Calculated properties

Crystal & Case & Theory & Remark & Result \\
\hline
gas-phase reaction InMe2(NHMe) → InHMe2 + HN=CH2 & - & ωB97M-V//PBE0-D3(BJ) & not checked against measurements & one-step enthalpic barrier at 298 K 141.2 kJ/mol; Gibbs free energy of activation at 298 K and 1 bar (one step) 146 kJ/mol; Gibbs free energy of activation at 500 K and 1 bar (one step) 148 kJ/mol; Gibbs free energy of activation at 700 K and 1 bar (one step) 151 kJ/mol \\
gas-phase reaction SiHCl3 + H2O2 → SiCl3OOH + H2 & - & CCSD(T)//ωB97X-D3(BJ) & the same calculation in ωB97M-V missed its lab check on activation energies & enthalpic barrier at 298 K from infinitely separated reactants along the singlet reaction path 145.2 kJ/mol \\
gas-phase reaction Co(tmeda)Cl2 → Co(CH3N(CH2)CH2CH2N(CH3)CH3)Cl + HCl & tmeda: tetramethylethylenediamine & CCSD(T)//ωB97M-V & the same calculation in ωB97M-V missed its lab check on main-group barriers; the saddle lies below the separated products; a bond opens before this saddle, over an unknown barrier & enthalpy barrier at 298 K for one step 233.4 kJ/mol \\
vapor-phase ligand metathesis of HfCl4 with SiH2I2 giving HfCl3I and SiH2ClI & - & PW6B95-D3(BJ)//ωB97X-D3(BJ) & not checked against measurements & enthalpic barrier at 298 K from infinitely separated reactants along the singlet reaction path 69.3 kJ/mol \\
the gas-phase reaction GeMe3(NEt2) → GeHMe3 + EtN=CHMe & - & r2SCAN-D4//PBE0-D3(BJ) & not checked against measurements & one-step enthalpic barrier at 298 K 291.1 kJ/mol \\
the gas-phase reaction GeH3(NiPr2) → GeH3(NHiPr) + propene & - & ωB97M-V//PBE0-D3(BJ) & not checked against measurements & one-step enthalpic barrier at 298 K 265.7 kJ/mol; Gibbs free energy of activation at 298 K and 1 bar (one step) 267 kJ/mol; Gibbs free energy of activation at 500 K and 1 bar (one step) 268 kJ/mol; Gibbs free energy of activation at 700 K and 1 bar (one step) 268 kJ/mol \\
gas-phase reaction Mo(cyclo[CH2CHCHCHCHCHCH])(CO)2 + Si(OH)2(OSiH3)2 → MoH(cyclo[CH2CHCHCHCHCHCH])(OSi(OH)(OSiH3)2)(CO)2 & second reactant: a molecular model of a geminal silanol; surface modeled: silica & PW6B95-D3(BJ)//ωB97X-D3(BJ) & not checked against measurements & enthalpic barrier at 298 K from infinitely separated reactants along the singlet reaction path -6.6 kJ/mol \\
gas-phase reaction PtCp2 + H2O → PtCp(OH) + CpH & - & CCSD(T)//PBE0-D3(BJ) & not checked against measurements; the saddle lies below the separated products; the barrier from the reactants' complex may be much higher & single-step enthalpy barrier at 298 K from separated reactants 66.9 kJ/mol \\
gas-phase reaction Al(CH3CH(CH3)O)(CH3)2 + B(OH)(OSiH3)2 → Al(OB(OSiH3)2)(CH3CH(CH3)O)(CH3) + CH4 & second reactant: a molecular model of boron's hydroxyl; surface modeled: silica & PBE0-D3(BJ)//ωB97X-D3(BJ) & not checked against measurements & enthalpic barrier at 298 K from infinitely separated reactants along the singlet reaction path -21.1 kJ/mol \\
gas-phase reaction MoCp(allyl)(CO)2 + NH3 → Mo(allyl)(NH2)(CO)2 + CpH & - & PBE0-D3(BJ) & not checked against measurements; the saddle lies below the separated products; the barrier from the reactants' complex may be much higher & single-step enthalpy barrier at 298 K from separated reactants 192.8 kJ/mol; activation entropy at 298 K and 1 bar for a single step, relative to separated reactants -150 J/(mol K) \\
the gas-phase addition MoO2I2 + HCl → MoO(OH)ClI2 & - & ωB97M-V//ωB97X-D3(BJ) & not checked against measurements; part of the path wasn't followed, so the barrier may be higher & enthalpic barrier at 298 K from infinitely separated reactants along the singlet reaction path 59.7 kJ/mol \\
gas-phase reaction AlH2(EtCp) → AlH + cyclo[C(CH2CH3)CHCH2CHCH] & - & CCSD(T)//PBE0-D3(BJ) & the same calculation in ωB97M-V missed its lab check on main-group barriers; a bond opens before this saddle, over an unknown barrier & enthalpy barrier at 298 K for one step 196.3 kJ/mol \\
gas-phase reaction SiH2(CH3)2 → Si(CH3)2 + H2 & - & rev-vdW-DF2//PBE0-D3(BJ) & the same calculation in ωB97M-V missed its lab check on main-group barriers & enthalpy barrier at 298 K for one step 245.1 kJ/mol \\
gas-phase reaction CoCp(CO)2 + Si(NH2)4 → Co(NHSi(NH2)3)(CO)2 + CpH & second reactant: a molecular model of an amino group; surface modeled: silicon nitride & PBE0-D3(BJ)//ωB97X-D3(BJ) & not checked against measurements; another of the model's groups binds in the highest saddle, which may lie too low & enthalpic barrier at 298 K from infinitely separated reactants along the singlet reaction path 115.9 kJ/mol \\
gas-phase reaction InH2(OiPr) → InH + iPrOH & - & ωB97M(2)//PBE0-D3(BJ) & not checked against measurements & one-step enthalpic barrier at 298 K 185.0 kJ/mol \\
the gas-phase oxidative addition Pt(CH3)2(CO) + Si2H6 → Pt(SiH3)2(CH3)2(CO) & - & r2SCAN-D4//ωB97X-D3(BJ) & the same calculation in ωB97M-V missed its lab check on activation energies & enthalpic barrier at 298 K from infinitely separated reactants along the singlet reaction path -56.2 kJ/mol \\
gas-phase reaction GaCl2(NHtBu) → GaCl2(NH2) + Me2C=CH2 & - & ωB97M-V//PBE0-D3(BJ) & not checked against measurements & one-step enthalpic barrier at 298 K 291.3 kJ/mol; Gibbs free energy of activation at 298 K and 1 bar (one step) 290 kJ/mol; Gibbs free energy of activation at 500 K and 1 bar (one step) 289 kJ/mol; Gibbs free energy of activation at 700 K and 1 bar (one step) 288 kJ/mol \\
the gas-phase reaction HfCp2Cl2 + Si(OH)(CH3)(OSiH3)2 → Hf(OSi(CH3)(OSiH3)2)CpCl2 + CpH & second reactant: a molecular model of a silanol beside a methyl; surface modeled: a low-k organosilicate & PBE0-D3(BJ)//ωB97X-D3(BJ) & not checked against measurements & enthalpic barrier at 298 K from infinitely separated reactants along the singlet reaction path 35.5 kJ/mol \\
gas-phase reaction BF3 + H2O → BF2(OH) + HF & - & CCSD(T)//PBE0-D3(BJ) & not checked against measurements; the barrier from the reactants' complex may be much higher & single-step enthalpy barrier at 298 K from separated reactants 71.0 kJ/mol \\
gas-phase reaction Rh(acnac)3 + NH3 → Rh(NH2)(acnac)2 + Hacnac & acnac: 4-methylamino-3-penten-2-onato & PBE0-D3(BJ) & not checked against measurements; the saddle lies below the separated products; the barrier from the reactants' complex may be much higher & single-step enthalpy barrier at 298 K from separated reactants 46.4 kJ/mol; activation entropy at 298 K and 1 bar for a single step, relative to separated reactants -146 J/(mol K) \\
gas-phase reaction ZnMe2 + NH3 → ZnMe(NH2) + CH4 & - & CCSD(T)//PBE0-D3(BJ) & not checked against measurements; the barrier from the reactants' complex may be much higher & single-step enthalpy barrier at 298 K from separated reactants 110.9 kJ/mol \\
the gas-phase reaction Y(iBu)3 → YH(iBu)2 + Me2C=CH2 & - & ωB97M-V//PBE0-D3(BJ) & not checked against measurements; the saddle lies below the separated products & one-step enthalpic barrier at 298 K 60.6 kJ/mol; Gibbs free energy of activation at 298 K and 1 bar (one step) 60 kJ/mol; Gibbs free energy of activation at 500 K and 1 bar (one step) 61 kJ/mol; Gibbs free energy of activation at 700 K and 1 bar (one step) 61 kJ/mol \\
gas-phase reaction Hf(CH3)2Cp2 + HOSiH2OSiH2OH → Hf(OSiH2OSiH2OH)(CH3)Cp2 + CH4 & second reactant: a molecular model of a pair of neighbouring silanols; surface modeled: silica & PBE0-D3(BJ)//ωB97X-D3(BJ) & not checked against measurements; a proton relay through the neighboring OH wasn't searched, and can be far lower & enthalpic barrier at 298 K from infinitely separated reactants along the singlet reaction path -4.3 kJ/mol \\
gas-phase reaction Hf(MeCp)2(CH3)2 + cyclo[NHSiH2NHSiH2] → Hf(cyclo[NSiH2NHSiH2])(MeCp)2(CH3) + CH4 & second reactant: a molecular model of a silazane ring of two Si; surface modeled: silicon nitride & PBE0-D3(BJ)//ωB97X-D3(BJ) & not checked against measurements; a structure keeps a stray imaginary mode & enthalpic barrier at 298 K from infinitely separated reactants along the singlet reaction path 37.8 kJ/mol \\